Calculated properties

Hf6ON2 (P-31m, #162) by the bands' velocities (r2SCAN, with PBEsol's spin-orbit correction) => intraband plasma energy at the r2SCAN level 2.33 eV